DFT results

Compound & Case & Theory & Remark & Result \\
\hline
amorphous 1:3:6 indium-gallium-zinc oxide & O atom (bonded to 1 In, 1 Ga and 2 Zn; 3.00 Å from the defect) at interstitial H (charge -1; as H on metal; nearest metals Zn at 1.7 Å, Zn at 1.7 Å, Zn at 2.9 Å, Ga at 3.0 Å and Zn at 3.3 Å) & r2SCAN meta-GGA & not checked against measurements; a learned potential made the glass; usually not the lowest form at this charge; includes a lasting rearrangement of the glass; without the cell's charged background, about 0.2 eV higher per unit of positive charge; with the core hole its sign may differ & ΔEB(O 1s, initial state) with respect to the pristine-film O average 0.50 eV; initial-state contribution to the O 1s binding energy shift, referenced to the same atom with no defect present 0.18 eV \\
a-InGaZnO₄ (low density, 4.75 g/cc) & O atom (bonded to 2 In and 2 Zn; 2.89 Å from the defect) at interstitial H (charge +1; as a hydroxyl; nearest metals In at 2.6 Å, In at 2.7 Å, Zn at 3.0 Å, Zn at 3.6 Å and Zn at 3.8 Å) & r2SCAN meta-GGA & not checked against measurements; a learned potential made the glass; without the cell's charged background, about 0.2 eV higher per unit of positive charge; with the core hole its sign may differ & ΔEB(O 1s, initial state) with respect to the pristine-film O average 0.17 eV; initial-state contribution to the O 1s binding energy shift, referenced to the same atom with no defect present 0.36 eV \\
non-crystalline In-Ga oxide of metal composition In:Ga = 1:5 & O atom (bonded to 3 Ga; 3.47 Å from the defect) at an O vacancy (charge +2; the missing O was bonded to 3 Ga; nearest metals Ga at 1.7 Å, Ga at 2.1 Å, Ga at 2.2 Å, Ga at 2.4 Å and Ga at 3.2 Å) & r2SCAN meta-GGA & not checked against measurements; a learned potential made the glass; without the cell's charged background, about 0.2 eV higher per unit of positive charge; with the core hole its sign may differ & ΔEB(O 1s, initial state) with respect to the pristine-film O average -0.06 eV; initial-state contribution to the O 1s binding energy shift, referenced to the same atom with no defect present -0.15 eV \\
amorphous In-Ga-Zn oxide (In:Ga:Zn = 3:1:2) & O atom (bonded to 1 In, 1 Ga and 1 Zn; 3.26 Å from the defect) at an O vacancy holding one H (charge +1; as H on metal; the missing O was bonded to 3 In; nearest metals In at 2.1 Å, In at 2.2 Å, In at 2.6 Å, Zn at 3.3 Å and Zn at 3.5 Å) & r2SCAN meta-GGA & not checked against measurements; a learned potential made the glass; without the cell's charged background, about 0.2 eV higher per unit of positive charge; with the core hole its sign may differ & ΔEB(O 1s, initial state) with respect to the pristine-film O average -0.42 eV; initial-state contribution to the O 1s binding energy shift, referenced to the same atom with no defect present -0.13 eV \\
amorphous 4:2:3 indium-gallium-zinc oxide & O atom (bonded to 2 In, 1 Ga and 1 Zn; 3.75 Å from the defect) at interstitial H (charge +1; as a hydroxyl; nearest metals Zn at 2.3 Å, Zn at 2.4 Å, Zn at 2.4 Å, In at 2.5 Å and Ga at 3.0 Å) & r2SCAN meta-GGA & not checked against measurements; a learned potential made the glass; without the cell's charged background, about 0.2 eV higher per unit of positive charge; with the core hole its sign may differ & ΔEB(O 1s, initial state) with respect to the pristine-film O average -0.34 eV; initial-state contribution to the O 1s binding energy shift, referenced to the same atom with no defect present 0.08 eV \\
amorphous In-Ga-Zn oxide (In:Ga:Zn = 2:1:2) & O atom (bonded to 3 In and 1 Zn; to 2 In and 2 Zn without the defect; 2.84 Å from the defect) at interstitial H (charge -1; as H on metal; nearest metals Zn at 1.7 Å, In at 1.8 Å, In at 2.4 Å, In at 3.1 Å and Zn at 3.6 Å) & r2SCAN meta-GGA & not checked against measurements; a learned potential made the glass; usually not the lowest form at this charge; without the cell's charged background, about 0.2 eV higher per unit of positive charge; with the core hole its sign may differ & ΔEB(O 1s, initial state) with respect to the pristine-film O average -0.51 eV; initial-state contribution to the O 1s binding energy shift, referenced to the same atom with no defect present -0.31 eV \\
amorphous In2O3 & O atom (bonded to 5 In; to 4 In without the defect; 2.38 Å from the defect) at interstitial H (charge -1; as H on metal; nearest metals In at 1.8 Å, In at 2.0 Å, In at 2.2 Å, In at 3.0 Å and In at 3.4 Å) & r2SCAN meta-GGA & not checked against measurements; a learned potential made the glass; usually not the lowest form at this charge; includes a lasting rearrangement of the glass; without the cell's charged background, about 0.2 eV higher per unit of positive charge; with the core hole its sign may differ & ΔEB(O 1s, initial state) with respect to the pristine-film O average -0.13 eV; initial-state contribution to the O 1s binding energy shift, referenced to the same atom with no defect present -0.07 eV \\
amorphous 5:1:6 indium-gallium-zinc oxide & O atom (bonded to 1 In, 1 Ga and 1 Zn; to 2 In, 1 Ga and 1 Zn without the defect; 2.60 Å from the defect) at an O vacancy holding two H (charge +2; as one H on metal and a hydroxyl; the missing O was bonded to 2 In and 1 Ga; nearest metals Ga at 1.7 Å, In at 2.1 Å, Zn at 3.2 Å, In at 3.3 Å and Zn at 3.4 Å) & r2SCAN meta-GGA & not checked against measurements; a learned potential made the glass; without the cell's charged background, about 0.2 eV higher per unit of positive charge; with the core hole its sign may differ & ΔEB(O 1s, initial state) with respect to the pristine-film O average 0.77 eV; initial-state contribution to the O 1s binding energy shift, referenced to the same atom with no defect present -0.24 eV \\
amorphous 5:1:3 indium-gallium-zinc oxide & O atom (bonded to 2 In and 2 Zn; 3.40 Å from the defect) at interstitial H (charge +1; as a hydroxyl; nearest metals Zn at 2.2 Å, Ga at 2.5 Å, In at 2.7 Å, In at 2.7 Å and In at 2.7 Å) & r2SCAN meta-GGA & not checked against measurements; a learned potential made the glass; the structure isn't a minimum in HSE06; without the cell's charged background, about 0.2 eV higher per unit of positive charge; with the core hole its sign may differ & ΔEB(O 1s, initial state) with respect to the pristine-film O average 0.48 eV; initial-state contribution to the O 1s binding energy shift, referenced to the same atom with no defect present 0.15 eV \\
amorphous 1:1:2 indium-gallium-zinc oxide & O atom (bonded to 2 In and 2 Zn; 2.30 Å from the defect) at an O vacancy (charge +2; the missing O was bonded to 1 In and 3 Zn; nearest metals Zn at 2.0 Å, Zn at 2.0 Å, Zn at 2.3 Å, In at 2.4 Å and In at 3.3 Å) & r2SCAN meta-GGA & not checked against measurements; a learned potential made the glass; includes a lasting rearrangement of the glass; without the cell's charged background, about 0.2 eV higher per unit of positive charge; with the core hole its sign may differ & ΔEB(O 1s, initial state) with respect to the pristine-film O average 0.07 eV; initial-state contribution to the O 1s binding energy shift, referenced to the same atom with no defect present 0.61 eV \\
non-crystalline Ga-Zn oxide of metal composition Ga:Zn = 2:1 & O atom (bonded to 1 Ga and 2 Zn; 3.07 Å from the defect) at an O vacancy holding one H (charge +1; as H on metal; the missing O was bonded to 2 Ga and 1 Zn; nearest metals Ga at 1.8 Å, Zn at 2.0 Å, Ga at 2.5 Å, Zn at 3.1 Å and Ga at 3.3 Å) & r2SCAN meta-GGA & not checked against measurements; a learned potential made the glass; without the cell's charged background, about 0.2 eV higher per unit of positive charge; with the core hole its sign may differ & ΔEB(O 1s, initial state) with respect to the pristine-film O average -0.46 eV; initial-state contribution to the O 1s binding energy shift, referenced to the same atom with no defect present 0.05 eV \\
amorphous 2:1:1 indium-gallium-zinc oxide & O atom (bonded to 2 In and 2 Zn; 2.83 Å from the defect) at interstitial H (charge +1; as a hydroxyl; nearest metals Zn at 2.5 Å, In at 2.5 Å, In at 2.6 Å, Ga at 2.7 Å and In at 3.1 Å) & r2SCAN meta-GGA & not checked against measurements; a learned potential made the glass; without the cell's charged background, about 0.2 eV higher per unit of positive charge; with the core hole its sign may differ & ΔEB(O 1s, initial state) with respect to the pristine-film O average -0.02 eV; initial-state contribution to the O 1s binding energy shift, referenced to the same atom with no defect present -0.11 eV \\
amorphous 10:1:1 indium-gallium-zinc oxide & O atom (neighbours In at 2.04 Å (which has 5 O), In at 2.08 Å (6 O), In at 2.09 Å (5 O)), undefected host, quenched structure no. 4 & r2SCAN meta-GGA & not checked against measurements; a learned potential made the glass & ΔEB(O 1s, initial state) with respect to the pristine-film O average -0.35 eV \\
non-crystalline In-Ga oxide of metal composition In:Ga = 1:1 & O atom (bonded to 1 In and 2 Ga; 3.96 Å from the defect) at an O vacancy holding one H (charge -1; as H on metal; the missing O was bonded to 4 In; nearest metals In at 2.1 Å, In at 2.3 Å, In at 2.3 Å, In at 2.6 Å and Ga at 3.1 Å) & r2SCAN meta-GGA & not checked against measurements; a learned potential made the glass; it may ionize in a larger cell; metals trap two of the electrons, and in HSE06 such forms are almost never as stable as charge +1; without the cell's charged background, about 0.2 eV higher per unit of positive charge; with the core hole its sign may differ & ΔEB(O 1s, initial state) with respect to the pristine-film O average 0.43 eV; initial-state contribution to the O 1s binding energy shift, referenced to the same atom with no defect present 0.10 eV \\
amorphous-phase Ga₂O₃ & O atom (bonded to 3 Ga; 2.89 Å from the defect) at an O vacancy holding two H (charge +2; as one H on metal and a hydroxyl; the missing O was bonded to 3 Ga; nearest metals Ga at 1.8 Å, Ga at 1.9 Å, Ga at 2.2 Å, Ga at 2.8 Å and Ga at 2.9 Å) & r2SCAN meta-GGA & not checked against measurements; a learned potential made the glass; without the cell's charged background, about 0.2 eV higher per unit of positive charge; with the core hole its sign may differ & ΔEB(O 1s, initial state) with respect to the pristine-film O average 0.21 eV; initial-state contribution to the O 1s binding energy shift, referenced to the same atom with no defect present 0.07 eV \\
non-crystalline In-Ga oxide of metal composition In:Ga = 3:1 & O atom (bonded to 2 In and 1 Ga; 3.59 Å from the defect) at interstitial H (charge -1; as H on metal; nearest metals In at 1.8 Å, In at 2.2 Å, In at 2.5 Å, In at 3.0 Å and In at 3.1 Å) & r2SCAN meta-GGA & not checked against measurements; a learned potential made the glass; usually not the lowest form at this charge; without the cell's charged background, about 0.2 eV higher per unit of positive charge; with the core hole its sign may differ & ΔEB(O 1s, initial state) with respect to the pristine-film O average -0.76 eV; initial-state contribution to the O 1s binding energy shift, referenced to the same atom with no defect present -0.08 eV \\
amorphous 2:1:3 indium-gallium-zinc oxide & O atom (bonded to 2 In and 2 Zn; 2.60 Å from the defect) at an O vacancy (charge +2; the missing O was bonded to 1 In, 1 Ga and 2 Zn; nearest metals Zn at 2.1 Å, Zn at 2.1 Å, In at 2.4 Å, Ga at 2.6 Å and In at 3.0 Å) & r2SCAN meta-GGA & not checked against measurements; a learned potential made the glass; without the cell's charged background, about 0.2 eV higher per unit of positive charge; with the core hole its sign may differ & ΔEB(O 1s, initial state) with respect to the pristine-film O average -0.30 eV; initial-state contribution to the O 1s binding energy shift, referenced to the same atom with no defect present 0.18 eV \\
amorphous 1:1:4 indium-gallium-zinc oxide & O atom (neighbours Ga at 1.86 Å (which has 4 O), Zn at 1.94 Å (4 O), In at 2.21 Å (5 O); 2.61 Å from the defect) at an O vacancy (charge +2; the missing O was bonded to 2 In and 2 Zn; nearest metals Zn at 2.4 Å, In at 2.4 Å, In at 2.4 Å, Zn at 2.9 Å and Zn at 3.4 Å) & r2SCAN meta-GGA & not checked against measurements; a learned potential made the glass; without the cell's charged background, about 0.2 eV higher per unit of positive charge; with the core hole its sign may differ & ΔEB(O 1s, initial state) with respect to the pristine-film O average 0.64 eV; initial-state contribution to the O 1s binding energy shift, referenced to the same atom with no defect present 0.60 eV \\
amorphous In-Zn oxide (In:Zn = 1:2) & O atom (bonded to 2 In and 2 Zn; 3.01 Å from the defect) at interstitial H (charge +1; as a hydroxyl; nearest metals Zn at 2.4 Å, Zn at 2.6 Å, Zn at 2.6 Å, Zn at 2.6 Å and Zn at 2.7 Å) & r2SCAN meta-GGA & not checked against measurements; a learned potential made the glass; the structure isn't a minimum in HSE06; without the cell's charged background, about 0.2 eV higher per unit of positive charge; with the core hole its sign may differ & ΔEB(O 1s, initial state) with respect to the pristine-film O average 0.09 eV; initial-state contribution to the O 1s binding energy shift, referenced to the same atom with no defect present -0.16 eV \\
amorphous In-Zn oxide (In:Zn = 1:1) & O atom (bonded to 1 In and 3 Zn; 3.95 Å from the defect) at interstitial H (charge +1; as a hydroxyl; nearest metals Zn at 2.5 Å, In at 2.6 Å, In at 2.6 Å, Zn at 2.6 Å and Zn at 2.9 Å) & r2SCAN meta-GGA & not checked against measurements; a learned potential made the glass; includes a lasting rearrangement of the glass; without the cell's charged background, about 0.2 eV higher per unit of positive charge; with the core hole its sign may differ & ΔEB(O 1s, initial state) with respect to the pristine-film O average 0.07 eV; initial-state contribution to the O 1s binding energy shift, referenced to the same atom with no defect present 0.02 eV \\
amorphous 1:3:2 indium-gallium-zinc oxide & O atom (bonded to 2 Ga and 1 Zn; 3.97 Å from the defect) at an O vacancy holding one H (charge -1; as H on metal; the missing O was bonded to 3 Ga and 1 Zn; nearest metals Ga at 2.0 Å, Ga at 2.2 Å, Ga at 2.4 Å, Zn at 2.4 Å and Ga at 3.0 Å) & r2SCAN meta-GGA & not checked against measurements; a learned potential made the glass; it may ionize in a larger cell; metals trap two of the electrons, and in HSE06 such forms are almost never as stable as charge +1; includes a lasting rearrangement of the glass; without the cell's charged background, about 0.2 eV higher per unit of positive charge; with the core hole its sign may differ & ΔEB(O 1s, initial state) with respect to the pristine-film O average -0.13 eV; initial-state contribution to the O 1s binding energy shift, referenced to the same atom with no defect present -0.15 eV \\
amorphous 3:1:1 indium-gallium-zinc oxide & O atom (bonded to 3 In; 3.80 Å from the defect) at an O vacancy (charge +2; the missing O was bonded to 3 In; nearest metals In at 2.1 Å, In at 2.2 Å, In at 2.3 Å, In at 3.2 Å and In at 3.3 Å) & r2SCAN meta-GGA & not checked against measurements; a learned potential made the glass; without the cell's charged background, about 0.2 eV higher per unit of positive charge; with the core hole its sign may differ & ΔEB(O 1s, initial state) with respect to the pristine-film O average -0.05 eV; initial-state contribution to the O 1s binding energy shift, referenced to the same atom with no defect present -0.01 eV \\
amorphous In-Ga-Zn oxide (In:Ga:Zn = 3:2:1) & O atom (bonded to 1 In, 2 Ga and 1 Zn; 2.82 Å from the defect) at an O vacancy (charge 0; the missing O was bonded to 2 In, 1 Ga and 1 Zn; nearest metals Zn at 1.7 Å, Ga at 1.7 Å, In at 2.6 Å, In at 3.0 Å and In at 3.7 Å) & r2SCAN meta-GGA & not checked against measurements; a learned potential made the glass; with the core hole its sign may differ & ΔEB(O 1s, initial state) with respect to the pristine-film O average 1.15 eV; initial-state contribution to the O 1s binding energy shift, referenced to the same atom with no defect present 0.03 eV \\
amorphous 2:2:1 indium-gallium-zinc oxide & O atom (bonded to 1 In and 3 Ga; 3.90 Å from the defect) at interstitial H (charge -1; as a hydroxyl; nearest metals Zn at 2.5 Å, In at 2.7 Å, In at 2.8 Å, Ga at 2.9 Å and Zn at 2.9 Å) & r2SCAN meta-GGA & not checked against measurements; a learned potential made the glass; it may ionize in a larger cell; metals trap two of the electrons, and in HSE06 such forms are almost never as stable as charge +1; includes a lasting rearrangement of the glass; without the cell's charged background, about 0.2 eV higher per unit of positive charge; with the core hole its sign may differ & ΔEB(O 1s, initial state) with respect to the pristine-film O average 0.39 eV; initial-state contribution to the O 1s binding energy shift, referenced to the same atom with no defect present 0.09 eV \\